G0W0@ωB97X-D3(BJ)//ωB97X-D3(BJ) gives gaseous AlCl3(NH3) (name: amminetrichloroaluminium) (remark: not checked against measurements) a vertical ionization energy from occupied level 8 (counted from the HOMO, degenerate levels as one) of 19.6 eV, a vertical ionization energy from occupied level 9 (counted from the HOMO, degenerate levels as one) of 24.6 eV and a vertical ionization energy from occupied level 10 (counted from the HOMO, degenerate levels as one) of 30.8 eV. r2SCAN+rVV10 predicts that the etch step (*Cl)2(*O)2(*OH)InCl → the surface without it + InCl3(g) (InCl3 leaving; once the site has reacted with 3 HCl) on bare (111)-oriented bixbyite In2O3 surface (1.78 nm² cell) (remark: not checked against measurements; other bonds change too) has a reaction energy ΔE with the products at infinite separation of 2.99 eV and a desorption energy E_des of the volatile product of 2.78 eV. B3LYP-D4/C-PCM predicts that the second transition state in the aqueous oxidation of the Si-H bond of Si(SiH3)F2-H (a cluster model of silicon) by H2O2 with F⁻ (3 further explicit waters, etchant at 1 mol/L, its parts already together, multistep oxidation; at this point: Si-F forms, H-O forms, Si-H breaks, O-O breaks and H transfer) has a d(Si–H) for the bond to the leaving group of 1.590 angstrom and an imaginary frequency (absolute value) of 717 cm-1. RPBE predicts that an In monomer on Fe(100) has a closest Fe separation at the diffusion saddle point (lowest-barrier hop) of 2.69 angstrom, a saddle-point height over the outermost atom of the clean surface, lowest-energy hopping path of 2.04 angstrom, a QTAIM (Bader) charge at the saddle point of the lowest-barrier hop of 0.12 e and an absolute Hirshfeld spin moment of the adatom at the saddle point of the easiest hop of 0.04 Bohr magnetons. r2SCAN+rVV10 gives polar orthorhombic ZrO2 (space group Pca2_1) with 9.38% of the cations replaced by Sc and 9.38% by V (stress-free, one quasi-random Zr26Sc3V3O64 cell, uniform polarization reversal through the tetragonal structure) (remark: not checked against measurements) a barrier height for polarization switching of 20.1 meV per formula unit, a relative energy of the reversed state (initial state = 0, dopants not redistributed) of 0.6 meV per formula unit and a spontaneous polarization Ps (half the switched charge along c) of 42.8 μC cm⁻². PBEsol ΔSCF on r2SCAN+rVV10 geometries gives a surface Pd atom (bonded to 9 Pd, and to F of the adsorbate; level with the adsorbate-free surface's top heavy atom; one of 6 alike) beside reacted F2 (split into 2 × F (on Pd)) on bare (111)-oriented palladium surface (coverage 0.95 per nm²) (remark: its lab check passed, but had no case like this; other products may be lower) a BE(Pd 3d5/2) relative to the Fermi edge with single-line experimental calibration of 334.78 eV and a ΔBE(Pd 3d5/2) vs. the substrate peak of -0.30 eV. ωB97M-V without VV10//ωB97X-D3(BJ) predicts that gaseous PdMe2(PMe3) (name: dimethyl(trimethylphosphine)palladium) has a μ_tot of 4.95 D. r2SCAN+rVV10//rev-vdW-DF2 predicts that the reaction AlH3(N(CH3)3)* → AlH2(N(CH3)3)* + H* on Al-terminated γ-TiAl(110) precovered with 8.8 CH3 per nm² (1.37 nm² cell) (remark: the same calculation in rev-vdW-DF2 missed its lab check on clean surfaces' barriers; the surface itself rearranges; counts from the reactant's rearranged layer; the search may have missed a lower arrangement of the layer; may include a further rebuilding of the surface; the layer is metastable; the slab's lower magnetic state isn't used) has a TS energy vs. gas-phase reactant of -0.91 eV and an ETS(covered) − ETS(clean), both relative to the gas phase of 1.03 eV. LAK on r2SCAN geometries predicts that a Zn atom (bonded to 4 O; 3.16 Å from the defect) at interstitial H (charge -1; as H on metal; nearest metals Zn at 1.6 Å, Zn at 1.6 Å, Zn at 2.8 Å, Zn at 2.9 Å and Zn at 3.2 Å) in amorphous Ga-Zn-O with Ga:Zn = 1:5 (remark: such values missed their lab check; a learned potential made the glass; usually not the lowest form at this charge; includes a lasting rearrangement of the glass; the sign means little, as η is near 1) has a ⁶⁷Zn C_Q of -15.2 MHz. r2SCAN+rVV10 gives the reaction Si-O + CH3OH → Si-OCH3 + H-O of one molecule with one Si-O bond in B- and P-doped silica glass with B:P:Si = 3:2:14 (simulated as Si28B6P4O75) (at one 1.63 Å bond picked for a low transition state, with the attacked Si bonded to 4 O, and the leaving O to 1 P and 1 Si at an angle of 151° to the bond) (remark: barely checked against measurements; the glass is a bond-switching model; probably about 0.2 eV too low, to judge by coupled cluster on molecules) a barrier height ΔE‡ relative to the infinitely separated molecule and glass of 0.20 eV and a reaction barrier measured from the molecule's most stable state beside the bond of 0.85 eV. r2SCAN+rVV10//rev-vdW-DF2 gives the reaction SiH2Cl2* → SiH2Cl* + Cl* on Si-terminated tetragonal WSi2(112) precovered with 4.0 N(CH3)2 per nm² (1.24 nm² cell) (remark: the same calculation in rev-vdW-DF2 missed its lab check on clean surfaces' barriers; the barrier may be too high, as the path starts above the reactants' lowest state) a forward activation barrier from the adsorbed reactant of 1.04 eV, a reverse barrier height, Eb,rev, from products at infinite separation on the surface of 1.88 eV, a TS energy vs. gas-phase reactant of 0.66 eV and an ETS(covered) − ETS(clean), both relative to the gas phase of 0.48 eV. r2SCAN ΔSCF on r2SCAN+rVV10 geometries gives a C atom (in a molecule with no bond to the surface; bonded to 3 H and O) of intact adsorbed SiMe3(OMe) on hydroxyl-covered (0001) face of alpha-Al2O3 bearing 15.3 bridged OH groups per square nanometre (coverage 0.73 per nm²) (remark: its lab check passed, but had no case like this) a C 1s BE (vs. E_vac of the adsorbate-free surface, one-point calibration to experiment) of 291.17 eV.